Task: estimate the r2SCAN meta-GGA result for RaIn2H6 (R3m, rhombohedral) (remark: doubtful).
Answer: hole effective mass (harmonic mean over directions) 1.164 m0